Computed values

monoclinic HfO2 [P21/c], Tc on Hf's site, charge -2, spin 1/2, about C1 symmetry, nucleus: O with 3 Hf at 2.08 to 2.23 Å and 1 Tc at 2.27 Å, 2.27 Å from the atom with the most spin by DFT-HSE06 → principal ¹⁷O hyperfine value (smallest in size) -5.70 MHz, principal ¹⁷O hyperfine value (middle in size) -6.59 MHz, principal ¹⁷O hyperfine value (largest in size) -13.7 MHz, core-polarization part of the isotropic ¹⁷O hyperfine coupling 1.01 MHz